LDA gives an isolated sheet of TiCr$_{3}$Te$_{8}$ [#166] (2L) a density of states within about 0.2 eV of the Fermi level of 0.494 states/eV per atom, a spin polarisation near the Fermi level of 48.46 % and a largest spin moment on one atom of 2.665 μB.
HSE12s gives the (010) surface of Mg$_{8}$Au$_{3}$Bi$_{2}$ [#65] (7.3 Å thick layer) a density of states within about 0.2 eV of the Fermi level of 0.416 states/eV per atom.
LDA gives NiAgSe$_{3}$ [#12] a density of states within about 0.2 eV of the Fermi level of 0.436 states/eV per atom.
LDA predicts that the (100) surface of SrIr$_{2}$Si$_{2}$ [#139] (4.1 Å thick layer) has a density of states within about 0.2 eV of the Fermi level of 0.625 states/eV per atom.